Simulation summary

Calculations on MgAg2ZrSe4 [I-4] with r2SCAN+D3(BJ) yield a formation energy of -0.9 eV per atom.
Calculations on tetragonal Ni2RuSi2 [No. 139] with r2SCAN yield a density of states within about 0.2 eV of the Fermi level of 0.412 states/eV per atom.
With SevenNet-l3i5 (machine-learned potential), we obtain for Cd2OSe [P4/nmm] a formation energy of -0.7 eV per atom.
With TM, we obtain for orthorhombic MnMg2Se3 [No. 44] (↑↑ spin arrangement) a magnetic moment of 0.8 μB per atom.
Calculations on TiCoGa2 [Cmcm] with PET-OMat-S (machine-learned potential) yield a formation energy of -0.4 eV per atom.
With rVV10, we obtain for monoclinic C14H10N4S4 [No. 12] a formation energy of 0.0 eV per atom.
Calculations on orthorhombic WTa3 [No. 71] ([100], [010] shear strain component = +5.4%) with LDA yield a calculated band gap of 0.0 eV.
With r2SCAN+D3(BJ), we obtain for trigonal LaIn3As2 [No. 164] a density of states within about 0.2 eV of the Fermi level of 0.488 states/eV per atom.